## Th3P4-type Nd3Te4
HSEsol results
remark: 4f moments left out
net magnetization: 0.00 μB per atom